Relaxed structures from a DFT study of these cases:
- an O vacancy with 2 N in place of 2 O beside it near the interface of amorphous ZrO2 on amorphous Al2O3
- an O vacancy near the interface of amorphous ZrO2 on amorphous Al2O3

They can include metastable forms and reference structures, such as a clean host or a free molecule. Learned potentials proposed many of the starting structures, and made any amorphous part.

A periodic cell (Al52N2O155Zr40, charge +3, net moment 1 μB), relaxed in r2SCAN:
249
Lattice="11 0 0 0 11 0 0 0 23.5601" pbc="T T T"
O 0.632 4.487 0.105
Zr 10.942 6.531 0.125
Al 3.25 7.099 0.082
Zr 1.044 9.439 0.352
Zr 4.554 2.23 0.462
O 9.551 3.083 0.501
O 7.006 7.239 0.451
O 2.263 0.122 0.56
O 3.67 5.382 0.568
Zr 8.075 1.78 0.835
O 10.014 8.244 1.016
Zr 7.989 8.866 1.074
Zr 4.409 9.962 1.082
O 1.527 7.528 1.35
O 8.484 10.909 1.436
O 4.302 7.725 1.454
O 0.767 1.892 1.62
O 7.382 4.966 1.568
O 6.238 9.744 1.784
Zr 5.334 5.769 1.869
O 4.309 1.026 2.022
O 4.93 3.657 2.061
Zr 10.95 3.758 2.091
O 10.171 5.82 2.08
O 0.669 9.815 2.337
O 6.93 1.626 2.64
Zr 2.01 0.559 2.723
O 3.253 9.807 2.761
O 1.643 4.242 2.926
Zr 10.655 7.993 2.983
O 8.501 8.915 3.12
O 6.668 6.705 3.337
Zr 2.968 7.838 3.265
Zr 8.262 5.317 3.38
O 3.956 6.054 3.411
Zr 7.362 10.74 3.386
O 9.454 3.544 3.513
Zr 5.157 2.405 3.622
O 1.257 6.894 3.952
O 3.264 1.591 4.096
O 9.002 0.636 4.197
O 6.904 3.881 4.226
O 0.906 0.719 4.391
O 9.435 6.909 4.355
Zr 2.596 4.873 4.495
O 6.067 9.543 4.491
Zr 8.377 2.458 4.943
O 4.387 3.871 4.918
Zr 7.511 7.898 4.876
O 10.995 8.897 4.892
O 6.436 1.429 5.195
O 3.476 8.195 5.191
O 1.66 3.336 5.513
Zr 10.366 10.738 5.491
O 7.583 5.909 5.648
O 8.528 9.545 5.722
Zr 2.281 1.385 5.873
Zr 0.057 7.067 5.915
Zr 5.96 4.64 6.123
Zr 4.795 9.341 6.125
O 10.026 1.846 6.211
O 10.367 5.083 6.16
O 1.811 5.854 6.242
O 4.102 0.367 6.332
O 6.505 8.205 6.649
O 1.276 10.792 6.637
O 7.862 3.434 6.665
O 4.363 5.695 7.087
Zr 5.74 1.308 7.234
Zr 0.829 4.079 7.203
O 9.578 7.218 7.434
O 5.293 3.224 7.544
Zr 8.688 5.253 7.474
Zr 7.83 9.581 7.646
O 9.916 10.478 7.598
O 0.963 8.024 7.654
O 7.678 0.766 7.829
O 1.894 2.343 7.832
Zr 2.918 6.87 7.822
O 3.681 8.734 7.925
O 5.821 10.247 7.866
O 6.747 5.37 8.055
Zr 9.506 1.583 8.17
O 10.119 3.626 8.336
Zr 0.852 10.048 8.42
O 1.247 5.53 8.681
O 4.553 1.153 9.101
Zr 5.208 4.708 9.162
Zr 10.733 7.144 9.341
O 0.141 0.867 9.366
O 9.158 5.677 9.451
O 8.42 9.075 9.498
Zr 4.409 9.937 9.492
O 2.426 10.702 9.536
O 3.882 6.309 9.616
Zr 2.372 1.883 9.79
O 3.389 3.793 9.856
O 5.781 8.394 9.955
O 9.058 2.122 10.111
O 0.008 9.063 10.088
O 6.428 3.322 10.218
O 1.695 7.372 10.22
Zr 9.773 4.027 10.515
O 0.949 3.562 10.644
Zr 2.169 5.362 10.656
Zr 5.576 1.655 10.88
O 5.851 10.715 10.926
O 5.82 5.474 11.136
Zr 7.363 9.383 11.113
O 10.885 5.926 11.162
O 3.561 8.98 11.242
Zr 10.289 0.732 11.286
Zr 4.904 7.28 11.378
O 3.717 1.677 11.456
O 1.39 1.281 11.638
Zr 1.54 8.888 11.661
Al 6.709 4.165 11.928
O 8.305 0.248 12.005
O 8.464 4.239 12.046
O 3.261 6.139 12.221
O 10.323 2.379 12.42
Al 0.962 2.992 12.374
O 10.963 10.129 12.411
N 6.613 7.862 12.507
O 6.123 2.595 12.711
N 7.907 8.276 12.794
Al 2.786 1.13 12.869
Al 10.957 6.156 12.919
O 0.894 4.664 13.143
O 1.171 7.465 13.122
O 2.183 10.431 13.401
Al 8.273 0.993 13.62
O 2.248 2.718 13.576
O 9.366 6.005 13.724
Al 7.654 6.715 13.742
O 4.288 0.673 13.803
O 6.891 4.996 13.791
Al 2.897 6.684 13.889
Al 8.627 4.328 14.066
Al 0.428 10.566 14.108
Al 5.556 1.805 14.198
O 3.686 8.306 14.15
O 8.676 2.601 14.341
O 9.677 0.298 14.412
Al 3.666 10.082 14.467
O 4.568 6.069 14.591
O 6.869 0.694 14.663
Al 1.59 4.027 14.806
O 0.798 1.123 15.109
Al 10.222 2.074 15.188
Al 5.66 4.874 15.21
O 2.08 5.778 15.229
O 6.85 7.263 15.229
Al 5.015 7.721 15.29
O 5.313 3.102 15.372
O 10.829 3.802 15.386
O 0 9.431 15.393
O 5.228 9.582 15.63
O 8.452 4.872 15.886
O 8.109 9.549 15.945
O 2.943 10.742 15.941
Al 9.641 10.508 16.123
Al 6.637 10.659 16.125
Al 2.151 1.308 16.231
O 2.372 3.129 16.161
Al 8.085 7.829 16.387
O 9.734 7.143 16.481
Al 10.142 5.136 16.553
O 9.653 1.275 16.681
Al 10.983 8.378 16.8
O 5.251 0.771 16.876
O 4.265 7.467 16.897
O 5.905 5.015 17.016
Al 2.229 6.227 16.99
Al 5.465 2.496 17.104
Al 4.169 10.322 17.199
O 0.626 5.528 17.433
O 1.573 7.877 17.392
O 7.181 2.838 17.458
Al 7.644 4.598 17.459
O 10.245 9.8 17.715
O 7.537 0.119 17.768
Al 8.4 1.642 17.796
O 7.222 7.39 17.844
O 2.529 1.492 17.932
Al 2.571 3.347 17.949
O 9.545 4.368 18.117
O 3.159 5.161 18.058
Al 5.463 7.737 18.136
O 5.435 9.508 18.316
O 4.438 3.15 18.404
O 2.875 10.071 18.435
Al 4.898 4.969 18.582
Al 2.043 8.645 18.911
O 1.134 3.546 19.043
Al 0.105 5.033 19.141
Al 6.844 10.237 19.115
O 7.535 5.115 19.196
O 8.973 2.077 19.355
O 5.187 6.58 19.401
Al 10.592 10.427 19.356
Al 2.575 0.513 19.492
Al 7.913 6.951 19.509
O 0.756 0.68 19.71
O 9.64 6.839 19.664
Al 8.744 3.87 19.789
O 7.618 8.867 19.849
O 0.539 8.997 19.776
O 1.054 6.247 20.119
O 2.942 7.949 20.22
O 6.593 0.488 20.376
O 2.658 2.048 20.439
Al 0.88 2.371 20.355
O 5.247 4.39 20.424
O 9.344 10.82 20.529
Al 10.916 7.551 20.575
Al 3.868 3.24 20.69
O 10.253 4.182 20.693
Al 8.174 1.33 20.782
O 3.635 10.655 20.812
Al 2.591 6.32 21.022
O 7.805 3.112 21.147
Al 5.586 6.043 21.188
O 7.157 6.896 21.203
O 2.875 4.546 21.381
Al 3.862 8.888 21.431
Al 5.165 0.291 21.509
Al 7.139 8.624 21.527
O 4.953 2.234 21.674
O 5.563 9.357 21.724
Al 6.297 3.442 21.893
O 4.228 6.943 21.962
O 0.363 2.383 22.079
O 10.995 8.06 22.276
Al 9.453 10.603 22.281
O 8.408 0.997 22.52
Al 10.255 3.819 22.52
O 6.226 5.046 22.628
O 8.335 9.281 22.625
O 1.865 6.362 22.689
O 9.317 5.471 22.893
O 10.995 10.927 23.031
Al 2.401 4.532 23.149
O 3.037 8.896 23.093
O 5.033 0.334 23.274
O 2.682 2.753 23.441
Al 1.19 1.493 23.452
O 6.506 2.68 23.549
Al 7.65 5.684 23.479

A periodic cell (Al52N2O155Zr40, charge +2), relaxed in r2SCAN:
249
Lattice="11 0 0 0 11 0 0 0 23.5601" pbc="T T T"
O 0.682 4.51 0.102
Zr 10.983 6.556 0.121
Al 3.252 7.133 0.095
Zr 1.086 9.46 0.348
Zr 4.633 2.27 0.422
O 9.607 3.097 0.476
O 6.994 7.273 0.474
O 2.305 0.132 0.572
O 3.695 5.421 0.571
Zr 8.126 1.776 0.767
O 10.04 8.268 1.028
Zr 7.995 8.907 1.104
Zr 4.436 9.999 1.054
O 1.582 7.549 1.313
O 4.321 7.782 1.449
O 8.548 10.919 1.414
O 7.433 5.026 1.536
O 0.823 1.916 1.637
Zr 5.365 5.808 1.845
O 6.257 9.807 1.796
O 4.298 1.086 1.994
O 5.001 3.694 1.995
Zr 10.964 3.773 2.076
O 10.203 5.839 2.087
O 0.736 9.815 2.367
O 6.915 1.642 2.462
Zr 2.071 0.597 2.752
O 3.322 9.865 2.776
O 1.64 4.263 2.958
Zr 10.671 8.059 2.986
O 8.502 8.956 3.145
Zr 8.304 5.356 3.329
O 6.679 6.718 3.348
Zr 2.996 7.919 3.297
O 3.959 6.14 3.401
Zr 7.36 10.844 3.403
O 9.468 3.559 3.484
Zr 5.194 2.402 3.569
O 1.268 6.974 3.937
O 3.312 1.596 4.124
O 9.088 0.663 4.171
O 6.939 3.91 4.169
O 9.438 6.952 4.355
O 0.978 0.728 4.453
Zr 2.609 4.939 4.478
O 6.066 9.575 4.495
O 4.406 3.953 4.726
O 6.574 1.358 4.916
Zr 8.377 2.471 4.932
Zr 7.488 7.972 4.876
O 10.99 8.94 4.926
O 3.479 8.281 5.258
Zr 10.4 10.785 5.511
O 1.775 3.377 5.577
O 7.567 5.973 5.66
O 8.544 9.573 5.765
Zr 2.359 1.414 5.939
Zr 10.981 7.076 5.892
Zr 5.931 4.669 5.959
O 10.275 5.05 6.122
O 1.712 5.898 6.201
Zr 4.803 9.498 6.159
O 10.019 1.911 6.267
O 4.174 0.493 6.395
O 7.755 3.456 6.618
O 6.484 8.307 6.677
O 1.302 10.85 6.741
O 4.262 5.729 6.968
O 5.003 3.238 7.193
Zr 0.755 4.1 7.155
Zr 8.562 5.258 7.444
O 9.556 7.134 7.476
O 0.892 8.067 7.625
O 9.903 10.527 7.64
Zr 2.853 6.963 7.709
Zr 7.773 9.681 7.668
Zr 5.642 1.45 7.792
O 7.676 0.826 7.864
O 1.714 2.358 7.914
O 6.622 5.298 7.947
O 3.582 8.838 7.949
O 5.767 10.31 7.984
Zr 9.515 1.58 8.219
O 9.995 3.748 8.382
Zr 0.789 10.056 8.481
O 1.155 5.564 8.622
Zr 4.981 4.577 8.893
O 4.092 1.023 9.095
Zr 10.677 7.17 9.313
O 0.092 0.866 9.503
O 6.03 2.754 9.532
O 3.768 6.292 9.486
O 8.316 9.052 9.497
O 8.755 5.804 9.6
Zr 4.262 9.946 9.591
O 3.266 3.791 9.79
Zr 2.244 1.864 9.863
O 2.202 10.501 9.917
O 5.679 8.467 9.975
O 10.864 8.996 10.035
O 8.997 2.137 10.134
O 1.646 7.408 10.191
Zr 9.781 3.983 10.48
O 0.944 3.601 10.623
Zr 2.092 5.385 10.572
O 5.873 5.459 10.592
Al 7.521 5.864 10.907
O 5.761 10.836 10.875
O 10.791 5.918 11.089
Zr 7.271 9.44 11.116
Zr 5.595 1.769 11.232
Zr 4.79 7.161 11.208
O 3.594 8.884 11.369
Zr 10.168 0.854 11.492
O 3.654 1.783 11.537
Zr 1.492 8.971 11.6
O 8.186 4.446 11.715
O 1.246 1.424 11.835
O 8.221 0.234 11.874
O 3.255 6.077 12.149
N 6.884 7.34 12.086
O 10.178 2.905 12.282
O 10.923 10.1 12.312
Al 0.938 3.157 12.413
Al 10.89 6.195 12.866
Al 2.745 1.224 12.982
O 6.445 2.021 13.006
O 1.108 7.473 13.046
N 7.567 8.528 12.967
O 0.945 4.812 13.148
O 2.1 10.465 13.371
Al 8.043 1.175 13.481
Al 8.405 4.235 13.485
O 9.251 5.971 13.547
O 2.227 2.85 13.623
O 9.851 0.805 13.746
Al 7.554 6.697 13.729
O 4.244 0.601 13.834
Al 2.737 6.61 13.812
O 6.908 5.034 13.979
Al 0.322 10.702 14.058
O 3.462 8.2 14.202
O 8.558 2.748 14.363
Al 3.538 9.999 14.418
O 7.059 0.178 14.576
O 4.49 5.97 14.579
Al 5.613 1.338 14.684
Al 6.931 9.385 14.769
Al 1.576 4.061 14.887
Al 10.187 2.152 15.047
O 0.815 1.198 15.1
Al 5.611 4.756 15.156
O 6.724 7.413 15.163
O 5.373 3.016 15.341
O 2.038 5.8 15.275
Al 4.808 7.596 15.297
O 10.813 3.859 15.411
O 5.186 9.457 15.351
O 10.793 9.686 15.376
O 8.258 9.146 15.913
O 2.96 10.71 15.936
Al 2.156 1.293 16.243
O 2.395 3.142 16.198
O 8.405 5.463 16.19
O 9.548 1.242 16.427
O 10.056 7.155 16.389
Al 8.257 7.352 16.38
Al 9.302 10.44 16.543
O 5.242 0.923 16.625
Al 10.2 5.221 16.592
Al 0.104 8.529 16.669
O 5.855 4.895 17.033
Al 2.237 6.243 17.028
O 4.293 7.422 16.962
Al 5.5 2.604 17.115
Al 4.372 10.39 17.06
O 1.647 7.937 17.331
O 7.244 2.861 17.504
Al 7.636 4.66 17.542
O 0.698 5.487 17.514
Al 8.5 1.676 17.748
O 10.375 9.762 17.8
O 8.013 10.996 17.844
O 2.525 1.491 17.941
O 7.304 7.305 17.856
Al 2.575 3.342 17.973
O 9.604 4.321 18.12
O 3.178 5.167 18.098
Al 5.577 7.763 18.108
O 5.591 9.542 18.148
O 3.075 10.087 18.388
O 4.437 3.136 18.492
Al 4.897 5.009 18.607
Al 2.184 8.682 18.849
Al 6.993 10.205 18.993
O 1.18 3.514 19.114
Al 0.163 5.002 19.186
O 9.114 2.05 19.326
O 7.613 5.118 19.271
O 5.284 6.618 19.401
Al 10.701 10.382 19.422
Al 2.678 0.487 19.469
Al 7.97 6.945 19.553
O 9.697 6.897 19.685
O 0.858 0.632 19.753
Al 8.821 3.835 19.771
O 7.606 8.819 19.846
O 0.71 8.993 19.806
O 1.108 6.229 20.143
O 3.043 7.925 20.166
O 6.663 0.443 20.279
Al 0.986 2.305 20.387
O 5.313 4.425 20.406
O 2.746 2.006 20.459
Al 3.954 3.225 20.599
Al 0.012 7.566 20.568
O 9.424 10.76 20.552
Al 8.244 1.281 20.713
O 10.269 4.232 20.72
O 3.712 10.63 20.798
Al 2.66 6.316 21.003
O 7.843 3.055 21.07
Al 5.639 6.064 21.191
O 7.23 6.893 21.279
O 2.964 4.537 21.359
Al 3.919 8.875 21.416
Al 5.246 0.284 21.469
Al 7.178 8.635 21.538
O 5.04 2.226 21.602
Al 6.361 3.452 21.833
O 5.611 9.363 21.764
O 4.276 6.961 21.965
O 0.426 2.399 22.085
O 0.048 8.094 22.282
Al 9.495 10.586 22.304
O 8.433 0.975 22.468
Al 10.315 3.847 22.513
O 6.259 5.042 22.613
O 8.37 9.273 22.646
O 1.91 6.365 22.662
O 9.359 5.509 22.907
Al 2.458 4.547 23.122
O 3.058 8.918 23.065
O 0.027 10.954 23.06
O 5.086 0.364 23.25
O 2.739 2.773 23.439
Al 7.671 5.752 23.426
Al 1.252 1.519 23.469
O 6.577 2.702 23.481

A periodic cell (Al52N2O155Zr40), relaxed in r2SCAN:
249
Lattice="11 0 0 0 11 0 0 0 23.5601" pbc="T T T"
O 0.701 4.52 0.116
Zr 0.004 6.559 0.124
Al 3.271 7.133 0.063
Zr 4.629 2.292 0.421
Zr 1.09 9.461 0.351
O 9.616 3.106 0.492
O 3.706 5.411 0.534
O 7.047 7.263 0.524
O 2.3 0.14 0.566
Zr 8.126 1.803 0.794
O 10.063 8.27 1.029
Zr 4.442 10.004 1.021
Zr 8.023 8.917 1.101
O 1.626 7.538 1.275
O 4.345 7.771 1.409
O 8.563 10.937 1.422
O 7.433 4.984 1.571
O 0.839 1.929 1.653
O 6.267 9.81 1.767
Zr 5.346 5.795 1.858
O 4.308 1.087 1.98
O 4.997 3.683 1.996
Zr 10.984 3.799 2.124
O 10.229 5.851 2.092
O 0.749 9.773 2.377
O 6.921 1.636 2.488
O 3.323 9.859 2.708
Zr 2.053 0.575 2.763
O 1.615 4.277 3.048
Zr 10.645 8.009 3.012
O 8.486 8.93 3.146
Zr 2.949 7.904 3.22
Zr 8.251 5.298 3.395
O 3.92 6.124 3.361
O 6.629 6.656 3.379
Zr 7.331 10.817 3.405
O 9.452 3.522 3.503
Zr 5.169 2.367 3.574
O 1.242 6.962 3.912
O 3.285 1.551 4.12
O 9.036 0.591 4.238
O 6.917 3.865 4.212
O 9.389 6.899 4.359
O 0.957 0.671 4.471
O 6.079 9.534 4.497
Zr 2.631 4.975 4.575
O 4.373 3.893 4.678
O 6.528 1.319 4.942
Zr 7.458 7.936 4.907
O 10.957 8.883 4.933
Zr 8.351 2.427 4.978
O 3.412 8.344 5.13
O 1.799 3.345 5.602
Zr 10.377 10.712 5.551
O 7.527 5.907 5.679
O 8.562 9.426 5.837
Zr 10.868 7.023 5.938
Zr 2.331 1.355 5.955
Zr 5.799 4.713 5.959
O 10.166 4.99 6.139
Zr 4.758 9.397 6.147
O 1.57 5.863 6.206
O 4.161 0.383 6.296
O 10.029 1.867 6.272
O 4.111 5.832 6.514
O 7.736 3.353 6.685
O 6.438 8.216 6.676
O 1.285 10.78 6.762
O 4.94 3.153 7.146
Zr 0.678 4.016 7.146
Zr 8.463 5.143 7.483
O 9.49 7.045 7.551
O 0.836 8.009 7.627
O 9.889 10.454 7.649
Zr 5.624 1.303 7.657
Zr 2.793 6.882 7.693
O 7.664 0.712 7.775
Zr 7.746 9.564 7.758
O 1.648 2.281 7.904
O 6.435 5.245 7.922
O 3.545 8.735 7.896
O 5.741 10.224 7.966
Zr 9.477 1.512 8.224
O 9.983 3.659 8.374
Zr 0.751 10.003 8.513
O 1.12 5.475 8.604
O 3.981 0.873 8.902
Zr 4.999 4.217 8.974
O 3.811 6.06 9.325
Zr 10.678 7.099 9.33
O 0.026 0.773 9.534
O 6.032 2.449 9.462
O 8.63 5.541 9.592
O 8.318 9.098 9.596
Zr 4.261 9.835 9.597
Zr 2.311 1.76 9.84
O 3.216 3.654 9.802
O 5.63 8.312 9.818
O 2.189 10.381 9.941
O 8.923 2.11 10.079
O 1.721 7.337 10.091
O 10.893 8.9 10.088
Zr 9.796 3.894 10.495
Zr 2.097 5.33 10.547
O 0.921 3.606 10.604
O 5.787 4.947 10.66
Al 7.408 5.541 10.925
O 5.739 10.631 10.898
Zr 4.865 6.94 11.029
O 10.771 5.917 11.063
Zr 5.907 1.56 11.306
O 3.632 8.727 11.34
Zr 7.185 9.187 11.297
O 3.887 1.607 11.447
Zr 10.067 0.788 11.517
Zr 1.554 8.947 11.59
O 1.393 1.408 11.747
N 6.839 7.052 11.73
O 8.302 4.347 11.845
O 8.041 0.546 11.898
O 3.269 6.007 12.121
O 10.253 2.715 12.204
O 10.956 10.12 12.331
Al 0.979 3.093 12.361
Al 10.883 6.208 12.849
Al 2.872 1.243 12.89
O 1.165 7.442 12.994
O 6.399 2.152 13.129
O 0.838 4.742 13.132
N 7.557 8.978 13.258
O 2.155 10.493 13.347
O 2.307 2.874 13.546
O 9.24 6.171 13.537
Al 7.451 7.09 13.498
Al 8.04 1.345 13.571
Al 8.396 4.494 13.643
O 9.811 0.806 13.797
Al 2.842 6.657 13.793
O 4.285 0.666 13.89
O 6.87 5.239 13.941
Al 0.339 10.745 14.057
O 3.501 8.277 14.225
O 8.652 2.914 14.353
Al 3.568 10.065 14.435
O 4.473 6.061 14.61
Al 5.606 1.491 14.741
O 7.112 0.46 14.815
Al 1.59 4.092 14.823
Al 7.01 9.654 14.849
Al 10.215 2.214 15.05
O 0.837 1.265 15.059
Al 5.656 4.898 15.156
O 2.031 5.839 15.216
O 6.716 7.433 15.197
Al 4.875 7.704 15.301
O 5.389 3.156 15.403
O 10.858 3.902 15.45
O 5.215 9.583 15.423
O 10.807 9.745 15.397
O 2.957 10.762 15.944
O 8.233 9.228 16.07
Al 2.178 1.351 16.212
O 2.422 3.195 16.159
O 8.423 5.437 16.17
Al 8.222 7.386 16.308
O 10.032 7.19 16.394
O 9.604 1.331 16.465
Al 10.213 5.261 16.589
Al 9.324 10.522 16.576
O 5.187 1.047 16.7
Al 0.08 8.567 16.674
Al 2.236 6.294 16.97
O 4.319 7.506 16.964
Al 4.403 10.449 17.044
O 5.866 4.966 17.085
Al 5.513 2.72 17.159
O 1.643 7.983 17.313
O 0.714 5.54 17.502
O 7.26 2.943 17.566
Al 7.643 4.75 17.578
Al 8.542 1.777 17.77
O 10.397 9.817 17.82
O 8.052 0.108 17.889
O 2.49 1.557 17.926
Al 2.558 3.406 17.941
O 7.333 7.292 17.852
O 3.178 5.233 18.056
Al 5.617 7.817 18.097
O 9.637 4.391 18.157
O 5.621 9.6 18.161
O 3.093 10.139 18.381
O 4.409 3.212 18.538
Al 4.88 5.097 18.612
Al 2.207 8.725 18.824
Al 7.021 10.273 18.984
O 1.196 3.572 19.119
Al 0.179 5.058 19.178
O 7.653 5.175 19.317
Al 2.682 0.54 19.446
O 9.158 2.117 19.359
O 5.29 6.684 19.405
Al 10.72 10.426 19.437
Al 8.008 7.001 19.548
O 9.731 6.954 19.704
O 0.869 0.68 19.76
Al 8.852 3.895 19.804
O 7.648 8.881 19.819
O 0.744 9.044 19.813
O 1.136 6.276 20.124
O 3.058 7.965 20.152
O 6.689 0.487 20.295
Al 1.004 2.355 20.388
O 5.341 4.483 20.41
O 2.761 2.04 20.456
Al 3.984 3.258 20.542
Al 0.054 7.613 20.573
O 9.449 10.809 20.573
Al 8.27 1.331 20.726
O 10.306 4.281 20.75
O 3.726 10.671 20.785
Al 2.687 6.343 20.981
O 7.868 3.102 21.096
Al 5.679 6.111 21.188
O 2.98 4.557 21.323
O 7.243 6.966 21.259
Al 3.931 8.917 21.396
Al 5.255 0.331 21.456
Al 7.2 8.698 21.505
O 5.059 2.268 21.577
Al 6.372 3.493 21.837
O 5.624 9.397 21.752
O 4.291 6.983 21.951
O 0.432 2.414 22.09
O 0.081 8.118 22.292
Al 9.499 10.629 22.322
O 8.437 1.013 22.485
Al 10.327 3.859 22.535
O 6.303 5.087 22.615
O 1.921 6.366 22.633
O 8.383 9.304 22.641
O 9.37 5.516 22.932
O 3.069 8.934 23.045
Al 2.464 4.553 23.087
O 0.027 10.973 23.084
O 5.086 0.396 23.234
O 2.738 2.782 23.422
Al 1.253 1.532 23.48
O 6.576 2.726 23.486
Al 7.7 5.733 23.496
